Relaxed structures from a DFT study of an O vacancy near the interface of amorphous SiO2 on β-Ga2O3(-201)

They can include metastable forms and reference structures, such as a clean host or a free molecule. Learned potentials proposed many of the starting structures, and made any amorphous part.

A reaction's end (FGa60HO155Si33), relaxed in r2SCAN:
250
Lattice="10.5862 0 0 0.3246 10.5813 0 0 0 27.0751" pbc="T T T"
Ga 4.105 6.84 0.296
Ga 7.999 0.596 0.38
Ga 10.265 2.893 0.66
Ga 1.763 4.765 0.703
O 9.789 1.108 0.848
O 3.517 5.169 0.841
O 5.826 7.177 0.906
O 8.051 9.398 0.905
O 1.433 3.025 1.122
O 8.972 6.543 1.067
O 2.082 0.33 1.221
Ga 6.378 8.841 1.338
O 10.772 8.886 1.277
O 6.945 1.642 1.422
O 3.038 8 1.386
O 4.121 2.38 1.489
O 6.296 4.476 1.471
O 5.138 10.115 1.537
O 9.07 3.863 1.59
O 0.835 5.977 1.704
Ga 4.559 4.091 2.226
Ga 0.154 0.076 2.291
Ga 7.443 3.237 2.323
Ga 6.583 6.107 2.339
Ga 9.037 8.454 2.28
Ga 5.321 1.214 2.357
Ga 2.478 2.093 2.415
Ga 1.487 7.545 2.441
Ga 3.528 9.608 2.429
Ga 9.693 5.462 2.557
O 7.202 7.995 2.986
O 0.791 1.522 3.323
O 1.711 9.313 3.341
O 9.527 10.049 3.274
O 2.978 3.681 3.407
O 5.077 5.678 3.397
O 10.038 7.282 3.432
O 3.487 0.744 3.473
O 5.784 2.871 3.472
O 7.95 5.309 3.464
O 6.368 0.093 3.651
O 8.534 2.271 3.669
O 10.718 4.375 3.748
O 4.54 8.535 3.687
O 2.321 6.534 3.804
Ga 8.036 0.597 4.188
Ga 10.229 2.677 4.218
Ga 1.844 4.816 4.251
Ga 4.047 6.869 4.282
Ga 6.198 9.038 4.277
Ga 1.532 9.417 5.239
Ga 3.403 0.931 5.319
Ga 5.585 3.075 5.28
Ga 7.762 5.22 5.309
Ga 9.924 7.317 5.301
O 5.086 1.402 5.89
O 7.274 3.547 5.882
O 9.452 5.644 5.907
O 1.018 7.766 5.869
O 3.207 9.833 5.861
O 0.039 0.033 6.023
O 6.567 6.413 6.03
O 8.71 8.507 6.004
O 7.88 0.71 6.065
O 2.243 2.137 6.089
O 10.082 2.806 6.089
O 4.425 4.252 6.087
O 1.668 4.91 6.113
O 3.839 7.026 6.122
O 6.006 9.16 6.099
Ga 6.085 0.353 7.138
Ga 0.685 1.554 7.099
Ga 8.29 2.452 7.089
Ga 2.882 3.663 7.128
Ga 10.495 4.539 7.121
Ga 5.041 5.784 7.115
Ga 2.07 6.661 7.097
Ga 7.185 7.917 7.12
Ga 4.221 8.794 7.133
Ga 9.375 10.034 7.054
O 9.483 1.213 8.103
O 3.263 5.407 8.128
O 0.524 6.074 8.145
O 5.434 7.542 8.108
O 2.669 8.194 8.126
O 7.601 9.672 8.098
O 4.844 10.348 8.132
O 6.767 1.868 8.19
O 1.089 3.307 8.167
O 8.94 3.939 8.191
O 1.686 0.48 8.336
O 6.084 4.712 8.332
O 8.231 6.805 8.308
O 10.391 8.944 8.267
O 3.905 2.605 8.385
Ga 9.921 7.269 8.846
Ga 7.76 5.138 8.93
Ga 1.495 9.384 8.873
Ga 3.363 0.938 8.983
Ga 5.582 3.055 8.982
Ga 9.312 1.35 9.948
Ga 0.928 3.424 10.042
Ga 3.11 5.525 9.981
Ga 5.249 7.668 9.972
Ga 7.399 9.827 9.967
O 6.971 8.094 10.418
O 9.123 10.257 10.427
O 4.802 5.964 10.482
O 0.382 1.773 10.593
O 2.606 3.88 10.617
O 9.792 7.297 10.701
O 4.162 8.923 10.688
O 1.288 9.42 10.71
O 5.954 0.375 10.846
O 3.123 1.144 10.796
O 5.58 3.229 10.836
O 7.634 5.189 10.807
O 2.009 6.777 10.762
O 10.332 4.577 10.938
O 8.286 2.303 11.303
Ga 7.949 7.036 11.628
Ga 10.195 9.171 11.625
Ga 0.484 6.182 11.691
Ga 2.673 8.372 11.749
Ga 5.719 4.914 11.822
Ga 1.458 0.699 11.911
Ga 6.384 1.857 12.018
Ga 3.515 2.798 12.009
Ga 8.764 4.144 12.007
Ga 4.636 10.457 11.962
O 8.621 8.648 12.473
O 6.33 6.489 12.632
O 10.354 0.169 12.661
O 2.909 10.003 12.701
O 4.717 1.585 12.813
O 4.172 4.41 12.84
O 0.646 7.839 12.848
O 1.897 2.306 12.924
Ga 9.098 1.411 12.956
O 1.39 5.155 13.012
O 8.897 5.92 12.988
O 3.621 7.29 13.009
O 6.829 3.685 13.22
O 5.667 9.387 13.196
O 7.449 0.754 13.377
O 9.652 3.111 13.388
Ga 7.449 9.518 13.541
Ga 3.072 5.68 13.585
Ga 5.347 7.649 13.717
Ga 0.826 3.538 13.751
Si 8.33 6.554 14.456
Si 0.5 7.843 14.485
O 7.354 7.869 14.539
Si 6.72 3.904 14.887
O 0.783 9.356 14.953
O 1.647 6.858 15.07
O 9.728 7.16 15.073
O 7.596 5.279 15.197
O 4.843 7.245 15.416
O 0.789 4.178 15.467
O 3.224 5.157 15.533
O 9.233 0.467 15.562
O 7.47 2.585 15.552
Si 1.591 5.474 15.946
Si 0.467 10.49 16.053
O 1.146 1.186 16.197
O 3.241 2.853 16.28
Si 4.363 4.059 16.253
Si 8.087 1.328 16.354
Si 4.877 8.064 16.759
O 3.942 9.415 16.796
O 6.839 0.39 16.906
O 6.414 8.505 17.142
H 5.795 1.582 17.182
Si 2.144 2.068 17.175
O 1.06 5.916 17.384
O 0.484 9.661 17.43
F 5.474 2.426 17.486
O 8.91 1.76 17.66
O 4.537 4.692 17.766
O 4.286 7.233 18.034
Si 6.766 9.793 18.029
O 3.032 1.101 18.096
O 1.33 2.991 18.249
O 8.095 4.151 18.176
Si 3.814 10.164 18.239
Si 0.237 6.279 18.733
O 9.197 6.415 18.673
Si 4.907 5.935 18.756
O 6.514 6.164 18.802
O 5.367 10.183 18.804
Si 8.477 2.741 18.854
Si 1.005 9.257 18.909
O 8.014 9.557 19.033
Si 7.934 5.481 19.088
O 2.592 9.51 19.102
O 0.779 7.698 19.234
O 7.149 2.168 19.584
Si 0.678 3.461 19.67
O 0.595 5.077 19.74
O 9.77 2.845 19.808
O 10.575 10.114 19.851
O 4.331 5.851 20.274
Si 9.035 9.8 20.289
O 7.941 4.984 20.631
O 1.466 3.034 20.993
Si 6.993 1.549 21.08
O 8.148 0.44 21.159
O 5.543 0.865 21.301
O 9.129 8.542 21.306
O 3.356 10.265 21.721
Si 4.418 5.577 21.891
Si 7.336 4.36 22.007
O 7.369 2.742 22.095
O 5.769 4.723 22.133
Si 4.174 0.804 22.166
O 3.583 2.286 22.154
Si 2.37 3.321 22.298
O 3.058 4.783 22.301
O 0.911 8.777 22.529
Si 9.851 8.65 22.766
Si 2.191 9.768 22.807
O 4.53 6.863 22.883
O 8.299 4.926 23.164
O 1.21 0.577 23.271
O 9.314 10.001 23.502
O 9.338 7.347 23.582
O 4.562 0.514 23.708
O 1.492 3.083 23.671
O 3.076 9.181 24.021
Si 8.282 6.222 24.13
O 6.738 6.624 24.233
Si 0.959 1.713 24.37
Si 5.227 7.168 24.354
O 5.545 8.75 24.618
Si 4.419 9.878 24.646
O 9.97 1.592 24.744
Si 9.025 0.244 24.895
O 8.716 5.807 25.614
O 4.289 6.675 25.563
O 7.705 0.739 25.655
O 1.726 1.416 25.785
O 9.925 9.69 25.922
O 4.103 10.43 26.136
O 0.242 7.222 26.319
O 1.805 9.373 26.327
Si 2.279 0.158 26.666
O 10.708 4.63 26.721
Si 0.378 8.775 26.702
Si 9.788 6.039 26.777

A reaction's end (FGa60HO155Si33), relaxed in r2SCAN:
250
Lattice="10.5862 0 0 0.3246 10.5813 0 0 0 27.0751" pbc="T T T"
Ga 4.106 6.837 0.286
Ga 8 0.599 0.38
Ga 10.265 2.897 0.658
Ga 1.763 4.767 0.702
O 3.516 5.171 0.843
O 9.788 1.112 0.852
O 5.825 7.179 0.902
O 8.052 9.401 0.905
O 1.43 3.03 1.127
O 8.974 6.549 1.07
O 2.086 0.334 1.218
Ga 6.378 8.843 1.331
O 10.774 8.89 1.276
O 6.947 1.644 1.423
O 3.04 8.001 1.381
O 4.122 2.384 1.488
O 6.296 4.479 1.471
O 5.14 10.118 1.534
O 9.071 3.866 1.59
O 0.835 5.978 1.706
Ga 4.558 4.095 2.226
Ga 0.152 0.079 2.291
Ga 7.443 3.241 2.323
Ga 6.582 6.11 2.338
Ga 9.037 8.455 2.277
Ga 5.322 1.217 2.355
Ga 2.479 2.095 2.413
Ga 1.489 7.549 2.435
Ga 3.528 9.611 2.421
Ga 9.692 5.465 2.558
O 7.199 7.997 2.983
O 0.792 1.523 3.326
O 1.711 9.316 3.338
O 9.527 10.05 3.276
O 2.979 3.683 3.409
O 5.077 5.681 3.397
O 10.035 7.284 3.432
O 3.488 0.746 3.471
O 5.784 2.875 3.472
O 7.949 5.31 3.464
O 6.367 0.098 3.653
O 8.533 2.274 3.671
O 4.537 8.54 3.684
O 10.716 4.377 3.75
O 2.319 6.539 3.802
Ga 8.036 0.6 4.188
Ga 10.229 2.678 4.218
Ga 1.843 4.82 4.247
Ga 4.045 6.874 4.277
Ga 6.195 9.041 4.272
Ga 1.529 9.422 5.236
Ga 3.401 0.935 5.315
Ga 5.585 3.078 5.279
Ga 7.762 5.22 5.307
Ga 9.921 7.321 5.299
O 5.083 1.406 5.89
O 7.272 3.549 5.887
O 9.45 5.648 5.908
O 1.015 7.771 5.867
O 3.203 9.838 5.86
O 0.036 0.036 6.026
O 6.567 6.412 6.032
O 8.709 8.509 6.006
O 7.878 0.713 6.068
O 2.241 2.139 6.09
O 10.078 2.808 6.09
O 4.425 4.255 6.086
O 1.666 4.916 6.11
O 3.838 7.03 6.118
O 6.005 9.161 6.095
Ga 6.085 0.356 7.134
Ga 0.68 1.558 7.1
Ga 8.288 2.455 7.096
Ga 2.879 3.67 7.121
Ga 10.491 4.544 7.119
Ga 5.04 5.786 7.112
Ga 2.066 6.667 7.092
Ga 7.185 7.918 7.116
Ga 4.219 8.796 7.128
Ga 9.374 10.037 7.057
O 9.48 1.218 8.114
O 3.261 5.415 8.124
O 0.522 6.078 8.145
O 5.433 7.542 8.105
O 2.666 8.198 8.121
O 7.599 9.673 8.097
O 4.843 10.351 8.126
O 6.761 1.872 8.194
O 1.086 3.313 8.164
O 8.938 3.945 8.195
O 1.681 0.484 8.336
O 6.08 4.715 8.341
O 8.227 6.808 8.313
O 10.388 8.945 8.268
O 3.901 2.615 8.38
Ga 9.918 7.271 8.85
Ga 7.758 5.14 8.935
Ga 1.492 9.386 8.871
Ga 3.361 0.945 8.964
Ga 5.576 3.058 8.984
Ga 9.315 1.353 9.966
Ga 0.919 3.434 10.035
Ga 3.102 5.538 9.973
Ga 5.25 7.66 9.966
Ga 7.403 9.825 9.964
O 6.967 8.096 10.422
O 9.122 10.257 10.428
O 4.795 5.962 10.488
O 0.393 1.779 10.591
O 2.599 3.892 10.606
O 9.783 7.302 10.706
O 4.146 8.918 10.654
O 1.281 9.427 10.708
O 5.954 0.387 10.826
O 3.146 1.156 10.784
O 5.55 3.218 10.849
O 7.623 5.183 10.815
O 1.994 6.783 10.754
O 10.327 4.582 10.939
O 8.289 2.309 11.314
Ga 7.944 7.045 11.64
Ga 10.188 9.18 11.634
Ga 0.474 6.19 11.696
Ga 2.66 8.376 11.739
Ga 5.72 4.915 11.83
Ga 1.461 0.708 11.908
Ga 4.641 10.429 11.894
Ga 6.416 1.854 12.003
Ga 3.52 2.812 11.97
Ga 8.766 4.141 12.012
O 8.615 8.66 12.484
O 6.328 6.488 12.637
O 10.36 0.179 12.66
O 2.922 10.012 12.677
O 4.721 1.57 12.8
O 4.168 4.405 12.848
O 1.918 2.311 12.916
O 0.647 7.851 12.851
Ga 9.113 1.407 13.039
O 1.393 5.16 13.004
O 8.897 5.925 12.99
O 3.619 7.295 12.986
O 5.678 9.373 13.124
O 6.824 3.673 13.235
O 7.446 0.759 13.369
O 9.665 3.12 13.396
Ga 3.071 5.694 13.577
Ga 7.438 9.526 13.563
Ga 0.844 3.54 13.747
Ga 5.342 7.66 13.708
H 4.809 1.246 14.252
Si 8.327 6.562 14.461
Si 0.501 7.86 14.492
O 7.346 7.875 14.541
Si 6.73 3.898 14.905
O 0.785 9.371 14.962
O 1.648 6.86 15.061
O 9.726 7.172 15.073
F 5.012 1.014 15.178
O 7.593 5.286 15.196
O 4.825 7.257 15.394
O 9.286 0.562 15.521
O 0.832 4.172 15.463
O 3.246 5.186 15.548
O 7.472 2.609 15.602
Si 1.604 5.483 15.948
Si 0.492 10.533 16.049
O 1.215 1.198 16.197
Si 4.394 4.101 16.224
O 3.313 2.884 16.337
Si 8.087 1.328 16.378
Si 4.859 8.043 16.762
O 3.894 9.364 16.835
O 6.967 0.308 16.928
O 6.387 8.483 17.143
Si 2.201 2.075 17.192
O 1.068 5.917 17.381
O 0.48 9.712 17.432
O 8.952 1.792 17.654
O 4.704 4.599 17.766
O 4.275 7.131 17.99
Si 6.778 9.78 18.012
O 3.106 1.124 18.108
O 8.103 4.177 18.183
Si 3.836 10.17 18.248
O 1.361 2.987 18.261
Si 0.269 6.292 18.742
O 9.23 6.426 18.694
Si 8.493 2.759 18.844
Si 4.96 5.894 18.753
O 6.55 6.201 18.832
O 5.382 10.157 18.807
Si 1.006 9.289 18.906
Si 7.963 5.5 19.107
O 7.993 9.482 19.056
O 2.585 9.566 19.118
O 0.814 7.718 19.21
O 7.143 2.187 19.547
Si 0.698 3.469 19.673
O 0.64 5.088 19.743
O 9.78 2.875 19.809
O 10.555 10.107 19.857
O 4.359 5.8 20.262
Si 9.014 9.776 20.285
O 7.962 4.998 20.647
Si 6.985 1.557 21.043
O 1.475 3.033 21.002
O 8.122 0.432 21.133
O 5.524 0.901 21.27
O 9.128 8.533 21.321
O 3.351 10.278 21.724
Si 4.433 5.563 21.888
Si 7.352 4.356 22.011
O 7.386 2.737 22.067
O 5.783 4.712 22.148
Si 4.177 0.809 22.164
O 3.579 2.288 22.199
Si 2.368 3.328 22.311
O 3.065 4.786 22.305
O 0.912 8.783 22.539
Si 9.852 8.651 22.774
Si 2.191 9.776 22.811
O 4.542 6.858 22.872
O 8.31 4.914 23.178
O 1.211 0.583 23.284
O 9.312 10.006 23.503
O 9.344 7.348 23.595
O 4.599 0.49 23.692
O 1.479 3.097 23.679
O 3.084 9.184 24.018
Si 8.287 6.219 24.134
O 6.742 6.619 24.229
Si 5.229 7.157 24.35
Si 0.953 1.723 24.376
O 5.544 8.736 24.639
Si 4.429 9.876 24.642
O 9.964 1.599 24.75
Si 9.021 0.248 24.894
O 8.713 5.81 25.623
O 4.288 6.654 25.555
O 7.701 0.74 25.657
O 1.718 1.429 25.793
O 9.926 9.697 25.924
O 4.104 10.445 26.125
O 0.244 7.227 26.322
O 1.808 9.38 26.325
Si 2.281 0.166 26.661
O 10.71 4.635 26.722
Si 0.381 8.781 26.7
Si 9.79 6.044 26.779

A reaction's end (FGa60HO155Si33), relaxed in r2SCAN:
250
Lattice="10.5862 0 0 0.3246 10.5813 0 0 0 27.0751" pbc="T T T"
Ga 8.01 0.582 0.369
Ga 4.105 6.827 0.436
Ga 10.299 2.888 0.614
Ga 1.79 4.763 0.697
O 9.786 1.117 0.84
O 5.852 7.169 0.945
O 8.073 9.385 0.89
O 3.53 5.152 0.951
O 9.006 6.565 1.069
O 2.044 0.371 1.236
O 1.438 3.049 1.169
Ga 6.4 8.844 1.313
O 10.781 8.902 1.254
O 6.958 1.638 1.392
O 3.027 8.018 1.41
O 4.131 2.374 1.473
O 9.1 3.869 1.54
O 6.329 4.474 1.459
O 5.138 10.107 1.465
O 0.849 5.998 1.656
Ga 4.6 4.066 2.238
Ga 0.173 0.086 2.273
Ga 5.336 1.2 2.306
Ga 7.48 3.227 2.274
Ga 6.631 6.097 2.337
Ga 9.066 8.443 2.252
Ga 2.498 2.089 2.42
Ga 3.545 9.612 2.406
Ga 9.73 5.452 2.524
Ga 1.468 7.554 2.45
O 7.251 7.989 2.979
O 9.551 10.044 3.248
O 0.819 1.509 3.332
O 1.734 9.316 3.328
O 3.523 0.721 3.445
O 5.82 2.857 3.435
O 3.034 3.637 3.444
O 8.009 5.312 3.442
O 5.13 5.662 3.401
O 10.106 7.29 3.405
O 6.388 0.086 3.599
O 8.562 2.274 3.625
O 4.58 8.534 3.647
O 0.169 4.372 3.711
O 2.353 6.515 3.766
Ga 8.057 0.598 4.133
Ga 10.256 2.676 4.181
Ga 1.884 4.798 4.213
Ga 4.078 6.869 4.23
Ga 6.242 9.027 4.239
Ga 5.643 3.062 5.237
Ga 1.586 9.417 5.209
Ga 3.464 0.911 5.286
Ga 7.829 5.21 5.279
Ga 9.983 7.312 5.266
O 7.33 3.539 5.84
O 1.078 7.76 5.834
O 3.262 9.818 5.838
O 5.143 1.39 5.851
O 9.519 5.641 5.879
O 0.099 0.03 5.982
O 7.937 0.701 6.011
O 2.299 2.115 6.046
O 10.136 2.797 6.048
O 4.486 4.24 6.039
O 6.636 6.413 5.984
O 8.769 8.504 5.951
O 1.717 4.896 6.072
O 3.894 7.021 6.071
O 6.063 9.155 6.058
Ga 8.359 2.439 7.037
Ga 5.11 5.781 7.039
Ga 2.13 6.653 7.03
Ga 9.441 10.026 6.994
Ga 6.151 0.338 7.088
Ga 0.747 1.539 7.056
Ga 2.942 3.638 7.056
Ga 10.561 4.527 7.085
Ga 7.251 7.916 7.068
Ga 4.284 8.781 7.096
O 3.327 5.39 8.036
O 7.679 9.659 8.041
O 9.56 1.194 8.051
O 6.835 1.851 8.118
O 1.152 3.288 8.118
O 9 3.934 8.125
O 0.614 6.06 8.123
O 5.495 7.534 8.056
O 2.745 8.151 8.109
O 4.912 10.335 8.089
O 8.31 6.811 8.243
O 10.478 8.934 8.19
O 1.76 0.462 8.295
O 3.964 2.596 8.325
O 6.143 4.715 8.264
Ga 7.826 5.142 8.842
Ga 9.999 7.269 8.781
Ga 1.573 9.366 8.823
Ga 3.437 0.926 8.942
Ga 5.654 3.043 8.879
Ga 3.18 5.473 9.845
Ga 9.447 1.272 9.894
Ga 5.288 7.677 9.917
Ga 7.51 9.78 9.909
Ga 1 3.401 9.99
O 7.025 8.062 10.346
O 9.245 10.177 10.348
O 4.846 5.963 10.413
O 0.512 1.729 10.54
O 2.679 3.858 10.557
O 9.886 7.307 10.633
O 4.212 8.93 10.644
O 5.692 3.192 10.726
O 7.706 5.193 10.707
O 1.377 9.318 10.653
O 6.05 0.317 10.768
O 3.234 1.143 10.755
O 10.371 4.548 10.819
O 2.174 6.569 10.976
O 8.418 2.212 11.181
Ga 7.984 7.022 11.562
Ga 10.284 9.139 11.599
Ga 5.859 4.886 11.673
Ga 0.381 6.157 11.717
Ga 2.734 8.437 11.758
Ga 1.556 0.748 11.911
Ga 6.533 1.801 11.874
Ga 3.653 2.744 11.93
Ga 8.85 4.053 11.881
Ga 4.753 10.429 11.938
O 8.677 8.624 12.41
O 10.459 0.14 12.606
O 6.398 6.43 12.584
O 4.885 1.573 12.733
O 4.265 4.405 12.668
Ga 3.023 5.72 12.722
O 3.005 10.06 12.675
O 9.077 5.962 12.836
O 0.8 7.871 12.825
Ga 9.198 1.367 12.944
O 2.035 2.328 12.898
O 7.203 3.651 12.923
O 1.332 5.14 12.995
O 3.679 7.348 13.002
O 5.726 9.307 13.158
O 7.546 0.695 13.277
O 9.802 3.056 13.296
Ga 7.5 9.47 13.503
Ga 0.943 3.51 13.787
Ga 5.414 7.554 13.771
Si 8.49 6.577 14.333
O 7.384 7.79 14.474
Si 0.664 7.882 14.475
Si 7.115 3.846 14.592
H 5.694 3.955 14.782
O 9.789 7.34 14.916
O 7.949 5.199 15.015
O 0.947 9.396 14.957
O 1.644 6.799 15.16
O 7.66 2.532 15.394
O 4.802 7.181 15.437
O 0.911 4.145 15.471
O 9.304 0.457 15.597
Si 0.541 10.504 16.056
O 1.192 1.232 16.184
Si 1.242 5.559 16.155
Si 8.104 1.304 16.349
F 5.063 4.741 16.549
O 3.228 2.967 16.747
O 6.887 0.335 16.833
Si 4.847 7.955 16.809
O 3.869 9.284 16.854
O 2.561 5.428 17.062
O 10.619 5.997 17.139
O 6.379 8.456 17.141
Si 2.056 2.015 17.34
Si 3.736 4.383 17.312
O 0.547 9.727 17.453
O 8.811 1.889 17.666
Si 6.74 9.797 17.96
O 4.291 7.134 18.112
O 2.917 0.972 18.186
O 7.959 4.289 18.326
Si 3.772 10.053 18.285
O 1.157 2.852 18.391
Si 10.46 6.335 18.705
O 5.345 10.15 18.771
Si 8.338 2.82 18.885
O 4.182 4.576 18.861
Si 0.973 9.225 18.93
O 7.98 9.568 18.99
O 8.9 6.594 19.054
O 0.682 7.657 19.108
O 2.57 9.382 19.182
Si 4.71 6.084 19.251
O 6.312 6.194 19.267
Si 7.746 5.522 19.368
O 6.991 2.222 19.567
O 0.433 5.097 19.575
Si 0.504 3.495 19.732
O 9.603 2.87 19.893
O 10.52 10.076 19.868
Si 8.953 9.81 20.271
O 4.101 6.414 20.702
O 7.871 4.896 20.847
Si 6.821 1.553 21.041
O 7.997 0.453 21.113
O 1.321 3.21 21.08
O 5.341 0.911 21.192
O 9.041 8.559 21.305
O 3.19 10.321 21.737
Si 4.041 0.833 22.149
O 7.1 2.695 22.153
Si 7.13 4.314 22.158
O 5.591 4.809 22.206
Si 4.261 5.737 22.166
O 3.416 2.307 22.26
Si 2.24 3.393 22.39
O 2.94 4.846 22.496
O 0.818 8.787 22.584
Si 9.751 8.618 22.763
Si 2.087 9.791 22.858
O 4.444 6.948 23.203
O 1.108 0.583 23.38
O 8.045 4.846 23.37
O 9.267 7.273 23.538
O 9.164 9.946 23.504
O 4.592 0.438 23.619
O 1.322 3.125 23.731
O 3.03 9.228 24.042
Si 8.207 6.217 24.208
Si 0.768 1.759 24.403
O 6.728 6.787 24.415
Si 5.195 7.232 24.616
O 9.763 1.619 24.672
Si 4.343 9.965 24.684
Si 8.908 0.22 24.868
O 5.404 8.811 24.982
O 7.596 0.655 25.671
O 8.734 5.806 25.659
O 4.263 6.591 25.742
O 1.429 1.514 25.888
O 9.94 9.73 25.89
O 3.647 0.165 26.056
O 0.255 7.255 26.29
O 1.814 9.426 26.341
Si 2.166 0.278 26.668
O 0.174 4.642 26.694
Si 0.384 8.807 26.677
Si 9.836 6.056 26.781
